crystal  system  functional  remark  result
wurtzite GaN  Ge–N complex (Ge<sub>Ga</sub>–N<sub>i</sub>), charge 0, Cs symmetry, local vibrational mode: the 3rd highest of 5  HSE06 at r2SCAN's lattice  -  harmonic frequency ω 864 1/cm
reaction Ru(dmbd)* + O* → Ru(CH3C(CH)C(CH2)CH3)* + OH* on Ru(10-15)  dmbd: 2,3-dimethylbutadiene  harmonic transition-state theory on optB88-vdW//rev-vdW-DF2  the same calculation in rev-vdW-DF2 missed its lab check on barriers  200 °C forward rate constant per site at unit coverages, log10(k/s⁻¹) -2.6; 300 °C forward rate constant per site at unit coverages, log10(k/s⁻¹) 0.2; 400 °C forward rate constant per site at unit coverages, log10(k/s⁻¹) 2.2; log10(k<sub>rev</sub>/s⁻¹) at 300 °C, per site at unit coverages 2.1